First-principles data

With r²SCAN ΔSCF on r²SCAN+rVV10 geometries, we obtain for a surface W atom (bonded to O and 10 W, and to C of the adsorbate; 1.1 Å below the adsorbate-free surface's top heavy atom) beside reacted HCOOH (split into CH2O (on W) and O (on W)) on 0.5 ML O(3-fold hollow)/W(110)-(2×1) (at a coverage of 0.88/nm²) (remark: its lab check passed, but had no case like this; other products may be lower) a W 4f7/2 core-level binding energy (CLBE, Fermi-level reference, aligned to one measured peak) of 31.32 eV, a ΔBE(W 4f7/2) vs. the substrate peak of -0.07 eV, an initial-state contribution to the W 4f7/2 core-level shift relative to the substrate peak of -0.02 eV and a final-state (screening) contribution to the W 4f7/2 binding energy shift from the substrate line of -0.05 eV.